Computed values

At the DFT-LDA level, NiCuSb2 (P-3m1) shows a heat of formation of -0.10 eV per atom.
At the GGA-PBEsol level, ordered ZrPtSi₀.₂₅Ge₀.₇₅ (Pm, monoclinic) shows a mixing energy relative to ZrPtSi and ZrPtGe in the Pnma structure of -2.704 meV per atom.
According to GAM, ordered Sc₃In₀.₂₅Al₀.₇₅ (P4/mmm, tetragonal) has a DOS within ~0.4 eV of EF of 1.353 states/eV per atom.
According to HSE, a ZnSnBi₂(110) slab (I-42d, tetragonal) (t_film = 6.9 Å) (remark: doubtful) has an electron affinity (EA) of 4.26 eV.
At the r2SCAN+rVV10 level, a MnZn₂N₃(100) slab (Cmc2₁, orthorhombic) (t_film = 14.1 Å) (remark: not the ground state) shows a maximum spin magnetic moment on a single atom of 1.768 μ_B.
According to HSE06+D3(BJ), ordered PdSe₁.₅S₀.₅ (P-3m1, trigonal) has a DOS within ~0.4 eV of EF of 0.271 states/eV per atom and a mixing energy relative to PdSe₂ and PdS₂ in the P-3m1 structure of 4.418 meV per atom.
At the GGA-PBEsol level, BaCaPt2Ga2 (P-3m1) shows a DOS within ~0.4 eV of EF of 0.588 states/eV per atom.
According to GGA-PBEsol, Si_Al (next to 8 Al, 1 Mo, 1 Ti and 2 W) in TiWMoAl₉ (Fmm2, orthorhombic) (1/27 substitution) has a DOS within ~0.4 eV of EF of 0.385 states/eV per atom.